First-principles data

r²SCAN gives an O atom (bonded to 2 In, 1 Ga and 1 Zn at 1.92 to 2.29 Å) in underdense amorphous InGaZnO₄ of density 4.75 g/cm³ (defect-free, melt-quenched sample 1) (remark: such values missed their lab check; a learned potential made the glass) a ¹⁷O QCC (C_Q) of -2.25 MHz and a quadrupolar asymmetry of 0.36.
PBEsol gives P42/nmc tetragonal ZrO₂, Nd on 6.25% of cation sites, compensating O vacancies on 1.56% of O sites (0 GPa, Zr₃₀Nd₂O₆₃ quasirandom supercell, single configuration) (remark: the same calculation in r2SCAN+rVV10 missed its lab check; the cell is held, and may deform if free) a direction-averaged clamped-strain static permittivity of 46.2, a lowest eigenvalue of the clamped static dielectric tensor of 26.2, a median principal value of the static relative permittivity tensor, constant strain of 49.5 and a largest principal static dielectric constant at fixed strain of 62.8.
ωB97M-V//ωB97X-D3(BJ) gives the gas-phase dissociative ionization e⁻ + InCl(OiPr) → In(OiPr) + Cl⁺ + 2 e⁻ (remark: not checked against measurements) a thermochemical threshold at 0 K of 15.05 eV.
RPBE ΔSCF on r2SCAN+rVV10 geometries predicts that a Cl atom (bonded to 3 Ru of the surface) of reacted SiMe3Cl (split into C3H9Si (on O) and Cl (on Ru)) on (2×2)-O_hcp/Ru(0001) at θ_O = 0.25 (adsorbate coverage of 0.99 per nm²) (remark: not checked against measurements; other products may be lower) has a core-level Cl 2p3/2 binding-energy shift (relative to Cl bonded to Si in gaseous SiMe3Cl, after adding the adsorbate-free surface's work function) of -1.61 eV.
B2GP-PLYP-D3(BJ)//ωB97X-D3(BJ) predicts that the electron-induced cleavage of a free Co(CO)(NO)(OH₂) molecule into neutral Co(NO)(OH₂), the CO⁺ fragment ion and 2 outgoing electrons (remark: not checked against measurements) has a thermochemical threshold at 0 K of 15.43 eV.
r2SCAN ΔSCF gives the Cl_As defect in zinc-blende GaAs [F4̄3m] (charge 0, atom: As with 4 Ga at 2.46 to 2.79 Å, 3.8 Å from the defect) (remark: such values missed their lab check; one k-point can split like atoms by about 0.3 eV) an As 3d BE shift vs. pristine crystal of -0.15 eV, an initial-state component of the arsenic 3d XPS chemical shift, referenced to the defect-free host of -0.05 eV and a final-state term of the As 3d CLS (referenced to the defect-free bulk) of -0.10 eV.
r²SCAN predicts that an In atom (bonded to 6 O at 2.11 to 2.35 Å) (the 2nd highest in coupling of 3 such) in a-In–Ga–Zn–O with cation ratio In:Ga:Zn = 5:1:3 (defect-free, melt-quenched sample 1) (remark: such values missed their lab check, which had only other elements; a learned potential made the glass) has a quadrupole coupling constant C_Q of ¹¹⁵In of 132 MHz and a quadrupolar asymmetry of 0.51.
LAK on r2SCAN geometries gives an O atom (bonded to 1 Ga and 3 Zn; 3.56 Å from the defect) at interstitial H (charge -1; as H on metal; nearest metals Zn at 1.6 Å, Zn at 2.7 Å, Zn at 2.8 Å, Zn at 3.0 Å and Zn at 3.2 Å) in amorphous Ga-Zn oxide (Ga:Zn = 1:5) (remark: such values missed their lab check; a learned potential made the glass; usually not the lowest form at this charge; includes a lasting rearrangement of the glass) a ¹⁷O QCC (C_Q) of -2.50 MHz.
vdW-DF2 gives SiCl₄ on the bare copper (110) surface (molecularly adsorbed at 0.93 per nm²) (remark: the same calculation in r2SCAN+rVV10 missed its lab check; at best metastable, as a reacted form is lower in r2SCAN+rVV10) an adsorption energy E_ads (negative = exothermic) of -0.38 eV.
optB88-vdW//rev-vdW-DF2 predicts that the reaction Ru(Me-amd)2(CO)2(g) + 6 Al(CH3CH(CH2)CH3)3(g) → RuAl6(s) + 6 CH3CH(CH3)CH3(g) + 25/2 CH3C(CH2)CH3(g) + 2 CH3CHNCH3(g) + 2 CO(g) + 2 NH3(g) (Me-amd: N,N'-dimethylacetamidinate) (remark: this method missed its lab check, putting depositions too far uphill) has a reaction energy from total electronic energies of 3.86 eV, a ΔG at 200 °C with each gas at 1 bar of -9.76 eV, a ΔG at 300 °C with each gas at 1 bar of -12.39 eV and a ΔG at 400 °C with each gas at 1 bar of -15.00 eV.
LAK on r2SCAN geometries gives a Zn atom (bonded to 4 O at 1.89 to 2.10 Å) in a-In–Ga–Zn–O with cation ratio In:Ga:Zn = 1:1:2 (defect-free, melt-quenched sample 6) (remark: such values missed their lab check; a learned potential made the glass) an electric quadrupole interaction constant C_Q(⁶⁷Zn) of 26.4 MHz.
rev-vdW-DF2 gives NH₃ on tetragonal MoSi₂(112) with Si termination (remark: this method missed its lab check) an E_ads (negative if bound) of -0.94 eV.
HSE06 gives Au₂Al [Pnma] (r2SCAN-relaxed structure, b < a < c) a ballistic-limit conductance per cross-sectional area, current crossing the (111) plane of 0.560 ×10¹⁵ S/m².
ωB97M-V//ωB97X-D3(BJ) predicts that the gas-phase dissociation InH2(NH3)⁻ (in loosely held pieces) → InH(NH3)⁻ (as loosely held pieces) + H (remark: not checked against measurements) has a dissociation energy D_0 of 2.64 eV.
transition-state theory on optB88-vdW//r2SCAN+rVV10 predicts that acetic acid adsorbed on a-MoO₃ with 4.1 OH/nm² (Mo native oxide model) (at a gas pressure of 10 Pa, in a 1.46 nm² simulation cell) (remark: not checked against measurements; one patch of a glass that a learned potential made) has a log10(equilibrium coverage) of the molecularly adsorbed species at 250 °C, as a fraction of sites and with reactions neglected of -2.9.
ωB97X-D3(BJ) gives gaseous SbHCl2⁻ (doublet, anion of: dichlorohydridoantimony) a ZPE of 0.209 eV.